* Ga$_2$Al$_2$P$_3$Sb [Pm, no. 6], substitutional tellurium on the antimony site, 1/4 substitution: SCAN (remark: doubtful: it includes the strain energy of another functional's geometry) ΔE$_{sub}$ 0.5 eV
* NaBrF$_2$ [P6$_3$/mmc, no. 194], substitutional tellurium on the bromine site, 1/8 substitution: HSE06 hybrid DFT (remark: doubtful: it includes the strain energy of another functional's geometry) ΔE$_{sub}$ 0.4 eV
* ZrS [P4/nmm], Bi substituting for Zr, 1 in 16: OFR2 ΔE$_{sub}$ 3.5 eV
* SbTaO$_4$ [Pnna, no. 52], substitutional molybdenum on the tantalum site, 1/8 substitution: DFT (PBEsol) ΔE$_{sub}$ 3.7 eV
* Ruddlesden-Popper Ba2ZrO4 [I4/mmm], Gd substituting for Ba, 1 in 10: r2SCAN meta-GGA ΔE$_{sub}$ 1.1 eV
* Ga$_5$AlP$_5$As [P3m1, no. 156], substitutional nitrogen on the phosphorus site (site 1 of 5), 1/15 substitution: HSE06 hybrid DFT (remark: doubtful: it includes the strain energy of another functional's geometry) ΔE$_{sub}$ 1.1 eV
* Cd$_3$HgS$_4$ [P-43m, no. 215], substitutional zinc on the mercury site, 1/4 substitution: DFT-LDA (remark: doubtful) ΔE$_{sub}$ -1.0 eV
* BaBiO$_3$ [P-1, no. 2], substitutional antimony on the bismuth site (site 2 of 2), 1/6 substitution: OFR2 (remark: doubtful: it includes the strain energy of another functional's geometry) ΔE$_{sub}$ -2.1 eV
* Mg3N2 [Ia-3], Ni substituting for Mg, 1 in 24: DFT (PBEsol) ΔE$_{sub}$ 3.0 eV
* BaPb$_2$C$_2$O$_6$F$_2$ [R-3m, no. 166], substitutional indium on the lead site, 1/8 substitution: rVV10 ΔE$_{sub}$ 1.2 eV
* In$_3$AlAs$_2$Sb$_2$ [Pmm2, no. 25], substitutional selenium on the arsenic site (next to 4 In), 1/8 substitution: DFT (PBEsol) (remark: doubtful) ΔE$_{sub}$ -0.1 eV
* 1T'-TaTe$_2$ [C2/m, no. 12], substitutional bismuth on the tellurium site (site 3 of 3), 1/18 substitution: PET-OMat-S (machine-learned potential) (remark: doubtful: it includes the strain energy of another functional's geometry) ΔE$_{sub}$ 1.3 eV
* ScTe [P6$_3$/mmc, no. 194], substitutional tantalum on the scandium site, 1/16 substitution: TM (remark: doubtful: it includes the strain energy of another functional's geometry) ΔE$_{sub}$ 3.1 eV
* WC-type NbN, substitutional cadmium on the niobium site, 1/18 substitution: OFR2 (remark: doubtful: it includes the strain energy of another functional's geometry) ΔE$_{sub}$ 5.2 eV
* Y$_3$O$_4$Cl [Cmcm, no. 63], substitutional sulfur on the oxygen site (site 1 of 3), 1/16 substitution: MS-PBEl (remark: doubtful: it includes the strain energy of another functional's geometry) ΔE$_{sub}$ 3.0 eV
* Mg$_2$Mo$_3$O$_8$ [P6$_3$mc, no. 186], substitutional strontium on the molybdenum site, 1/6 substitution: optB88-vdW (remark: doubtful: it includes the strain energy of another functional's geometry) ΔE$_{sub}$ 0.9 eV
* CdI2-type HfTe$_2$, substitutional tungsten on the hafnium site, 1/9 substitution: PET-MAD-S 1.6 (machine-learned potential) (remark: doubtful: it includes the strain energy of another functional's geometry) ΔE$_{sub}$ 4.0 eV
* L12 TiIr$_3$ [Pm-3m, no. 221], substitutional molybdenum on the titanium site, 1/8 substitution: PET-MAD-S 1.6 (machine-learned potential) ΔE$_{sub}$ 1.6 eV
* CdBi$_2$ [I4$_1$22, no. 98], substitutional gallium on the cadmium site, 1/8 substitution: PET-OMat-S (machine-learned potential) ΔE$_{sub}$ 0.1 eV
* YPt$_2$Ni$_3$ [P6/mmm, no. 191], substitutional lutetium on the yttrium site, 1/6 substitution: PET-OMat-S (machine-learned potential) ΔE$_{sub}$ 0.0 eV
* Ba$_2$Ir$_3$AgSn$_4$ [C222, no. 21], substitutional bismuth on the tin site (site 1 of 3), 1/12 substitution: optB86b-vdW (remark: doubtful: it includes the strain energy of another functional's geometry) ΔE$_{sub}$ 0.6 eV
* alpha-WP$_2$, substitutional iridium on the tungsten site, 1/12 substitution: PET-OMat-S (machine-learned potential) ΔE$_{sub}$ 1.0 eV
* Cd$_3$AsI$_3$ [Pm, no. 6], substitutional germanium on the arsenic site, 1/4 substitution: PET-OMat-S (machine-learned potential) ΔE$_{sub}$ 1.3 eV
* HgZn$_5$Te$_6$ [R3, no. 146], substitutional arsenic on the tellurium site (site 2 of 4), 1/12 substitution: DFT (PBEsol) ΔE$_{sub}$ 1.1 eV